C4NbW3 [No. 221] was studied in DFT (LDA) (remark: doubtful: the cell and its end members may not have kept one structure), where its enthalpy of mixing ΔH_mix from the Fm-3m end members NbC and WC equals -20.97 meV/atom.
Within PET-OMat-S (machine-learned potential), C2NbW [No. 123] is found to have an enthalpy of mixing ΔH_mix from the Fm-3m end members NbC and WC of 7.339 meV/atom.